DFT results

With DFT-r2SCAN, we obtain for HLaO2 [P2_1/m] a formation energy of -2.8 eV/atom.

Calculations on Mn2GaBi3 [P-4m2] with MS1 (remark: doubtful: it includes the strain energy of another functional's geometry) yield a formation energy of 0.1 eV/atom.

With SOGGA, we obtain for AlPt3Zn2 [Cmmm] a formation energy of -0.7 eV/atom.

Calculations on ZnCu3 [Fm-3m] with rSCAN (remark: doubtful: it includes the strain energy of another functional's geometry) yield a formation energy of -0.1 eV/atom. Experimentally, ZnCu3 (phase not stated) has a formation enthalpy of -30.1 kJ/mol (298 K).

With r2SCAN+SOC, we obtain for IMgSbSe2 [C2/m] a formation energy of -0.9 eV/atom.

Calculations on CaGeK2O4 [I-4] with BEEF-vdW yield a formation energy of -2.1 eV/atom.

With DFT (LDA), we obtain for Al5IrTi [P4/mmm] a formation energy of -0.6 eV/atom.

Calculations on Mg2NbO6Y [R3] with DFT-PBEsol yield a formation energy of -3.0 eV/atom.